DFT results

DFT (LDA) gives sulfur incorporated on the nitrogen sublattice (site 4 of 4) in alpha-Si3N4 (space group P31c) (site fraction 1/16) (remark: doubtful: the moment doesn't fit the electron count, so bands are partly filled on this k-mesh) a total spin moment ms of the cell of 0.604 μB and a largest local spin magnetic moment μ_spin of 0.101 μB.
DFT (LDA) predicts that antimony incorporated on the selenium sublattice (site 3 of 3) in Hf2ZrS3Se3 (space group P3m1) (site fraction 1/12) (remark: doubtful: the moment doesn't fit the electron count, so bands are partly filled on this k-mesh) has a total spin moment ms of the cell of 0.555 μB and a largest local spin magnetic moment μ_spin of 0.103 μB.
AM05 predicts that lead incorporated on the antimony sublattice in half-Heusler ZrCoSb (space group F-43m) (site fraction 1/8) (remark: doubtful) has a total spin moment ms of the cell of 0.233 μB and a largest local spin magnetic moment μ_spin of 0.024 μB.
PBE+U predicts that manganese incorporated on the copper sublattice in 3R-CuAlO2 (site fraction 1/7) has a total spin moment ms of the cell of 4 μB and a largest local spin magnetic moment μ_spin of 4.204 μB.
DFT (r2SCAN) predicts that sulfur incorporated on the chlorine sublattice in fluorite-type SrCl2 (site fraction 1/16) has a total spin moment ms of the cell of 0.998 μB and a largest local spin magnetic moment μ_spin of 0.468 μB.
LAK predicts that iodine incorporated on the selenium sublattice (site 1 of 3) in ordered In0.25Ga0.75Se0.75S0.25 (space group P3m1) (site fraction 1/12) (remark: doubtful: the moment doesn't fit the electron count, so bands are partly filled on this k-mesh) has a total spin moment ms of the cell of 0.778 μB and a largest local spin magnetic moment μ_spin of 0.054 μB.
rev-vdW-DF2+U predicts that a neutral chlorine-site vacancy in RbNiCl3 (space group P63/mmc) (calculated in a cell of 30 atoms) has a total spin moment ms of the cell of 11 μB and a largest local spin magnetic moment μ_spin of 1.706 μB.
DFT-PBEsol predicts that a neutral germanium-site vacancy in rutile GeO2 (calculated in a cell of 24 atoms) (remark: doubtful: the moment doesn't fit the electron count, so bands are partly filled on this k-mesh) has a total spin moment ms of the cell of 3.667 μB and a largest local spin magnetic moment μ_spin of 0.501 μB.
DFT-PBEsol gives nitrogen incorporated on the oxygen sublattice (site 2 of 4) in Mg6ZnO7 (space group R-3m) (with 4.76% nitrogen) a total spin moment ms of the cell of 0.995 μB and a largest local spin magnetic moment μ_spin of 0.471 μB.
PBEsol+D3(BJ) predicts that a neutral gallium-site vacancy in GaAlO3 (space group R32) (calculated in a cell of 40 atoms) has a total spin moment ms of the cell of 3 μB and a largest local spin magnetic moment μ_spin of 0.427 μB.
DFT (r2SCAN) predicts that iron incorporated on the hafnium sublattice in Ba3ZrHf2O9 (space group P4/mmm) (site fraction 1/4) has a total spin moment ms of the cell of 4 μB and a largest local spin magnetic moment μ_spin of 3.206 μB.
DFT-PBEsol gives arsenic incorporated on the sulfur sublattice (7-fold site) in Cs2S3 (space group Cmc21) (with 5.56% arsenic) a total spin moment ms of the cell of 1 μB and a largest local spin magnetic moment μ_spin of 0.210 μB.
DFT (r2SCAN) predicts that zinc incorporated on the indium sublattice (site 2 of 2) in In2BAlN4 (space group I-4) (site fraction 1/10) (remark: doubtful) has a total spin moment ms of the cell of 0.994 μB.
SCAN predicts that La substituting for Ca in CaCH2O3Cl (space group C2/m) (1 in 4) has a total spin moment ms of the cell of 1 μB and a largest local spin magnetic moment μ_spin of 0.151 μB.
PBEsol+D3 gives a neutral nitrogen-site vacancy in Ge3N4 (space group I-43d) (calculated in a cell of 28 atoms) a total spin moment ms of the cell of 0.925 μB and a largest local spin magnetic moment μ_spin of 0.148 μB.
revPBE gives a neutral Ta vacancy (site 2 of 2) in LiAgTa2O6 (space group R3) (40-atom cell) a total spin moment ms of the cell of 1 μB and a largest local spin magnetic moment μ_spin of 0.316 μB.
DFT-PBE gives a neutral Nb vacancy in TaNbO5 (space group Pm) (28-atom cell) (remark: doubtful: the moment doesn't fit the electron count, so bands are partly filled on this k-mesh) a total spin moment ms of the cell of 0.556 μB and a largest local spin magnetic moment μ_spin of 0.278 μB.
DFT-PBEsol predicts that a neutral oxygen-site vacancy (site 2 of 2) in Li2MnSiO4 (space group Fmm2) (calculated in a cell of 32 atoms) has a total spin moment ms of the cell of 0.001 μB and a largest local spin magnetic moment μ_spin of 4.345 μB.
rev-vdW-DF2 gives phosphorus incorporated on the selenium sublattice (site 2 of 2) in AlSe (space group P-6m2) (site fraction 1/16) (remark: doubtful: the moment doesn't fit the electron count, so bands are partly filled on this k-mesh) a total spin moment ms of the cell of 0.555 μB and a largest local spin magnetic moment μ_spin of 0.060 μB.
PBE+D4 gives arsenic incorporated on the sulfur sublattice (next to 1 Cd and 3 Zn) in Cd4Zn2S3Se3 (space group P3m1) (site fraction 1/9) (remark: doubtful: the moment doesn't fit the electron count, so bands are partly filled on this k-mesh) a total spin moment ms of the cell of 0.556 μB and a largest local spin magnetic moment μ_spin of 0.284 μB.
DFT (r2SCAN) gives niobium incorporated on the titanium sublattice in LiLaTi2O6 (space group Pmm2) (site fraction 1/8) (remark: doubtful: the moment doesn't fit the electron count, so bands are partly filled on this k-mesh) a total spin moment ms of the cell of 0.555 μB and a largest local spin magnetic moment μ_spin of 0.062 μB.
DFT (LDA) predicts that bromine incorporated on the selenium sublattice (site 3 of 4) in ordered WS0.5SeTe0.5 (space group P3m1) (with 25% bromine) (remark: doubtful) has a total spin moment ms of the cell of 0.001 μB and a largest local spin magnetic moment μ_spin of 0.000 μB.
DFT-PBE gives Pb substituting for In in InSc3O6 (space group R3) (1 in 4) a total spin moment ms of the cell of 1 μB and a largest local spin magnetic moment μ_spin of 0.214 μB.
WC gives a neutral lanthanum-site vacancy (site 2 of 2) in SrLa2P2Cl2 (space group Cc) (calculated in a cell of 28 atoms) (remark: doubtful) a total spin moment ms of the cell of 0.443 μB and a largest local spin magnetic moment μ_spin of 0.041 μB.